Simulation summary

At the RPBE//r2SCAN+rVV10 level, initially clean amorphous HfO2 with 5.0 O atoms per nm² each replaced by 2 F (simulation cell with a 1.20 nm² cross-section parallel to the surface) (remark: a rebuilt layer, which a real surface needn't reach; one patch of a glass that a learned potential made) shows a shift of the vacuum level from the unmodified surface, relative to the potential deep in the slab of 0.77 eV.
At the r2SCAN+rVV10 level, initially clean Si(100)-p(2×2) with buckled dimers after adsorption of 5.1 H atoms per nm² (simulation cell with a 1.18 nm² cross-section parallel to the surface) (remark: this method missed its lab check on level shifts) shows a shift of the vacuum level from the unmodified surface, relative to the potential deep in the slab of -0.31 eV.